Calculated properties

Ru(acac)2* + H* → Ru(acac)* + Hacac* on Ru(0001), Hacac: acetylacetone (enol), acac: acetylacetonate
functional: harmonic transition-state theory on RPBE//rev-vdW-DF2
remark: the saddle is only one stage's, and another may be higher; DFT didn't follow the whole path
log10 of the forward reaction rate per site in s⁻¹ at unit coverages and 200 °C: 1.0
log10 of the forward reaction rate per site in s⁻¹ at unit coverages and 300 °C: 3.5
log10 of the forward reaction rate per site in s⁻¹ at unit coverages and 400 °C: 5.3
log10 kb (s⁻¹ per site, unit coverages) at 300 °C: -2.4

the reaction CCHCHCCCHO* + O* → CCHCHCCCO* + OH* on Mo(111)
functional: harmonic transition-state theory on RPBE//rev-vdW-DF2
log10 of the forward reaction rate per site in s⁻¹ at unit coverages and 200 °C: 2.2
log10 of the forward reaction rate per site in s⁻¹ at unit coverages and 300 °C: 4.1
log10 of the forward reaction rate per site in s⁻¹ at unit coverages and 400 °C: 5.5
log10 kb (s⁻¹ per site, unit coverages) at 300 °C: 4.1